Q: What does DFT-r2SCAN give for rocksalt ZnO in Fm-3m, No. 225 (+1.8% shear strain between [110] and [001])?
A: The mean NN distance is 2.139 Å, the d_min(Zn–first shell) is 2.139 Å and the longest center-to-vertex distance in the Zn coordination polyhedron is 2.139 Å.

Q: What does DFT-r2SCAN give for Ca₃MgO₄ in Cmmm, No. 65 (+1.6% uniaxial strain along [001])?
A: The longest center-to-vertex distance in the Ca coordination polyhedron is 2.408 Å and the strain averaged over the two transverse directions is -0.362 %.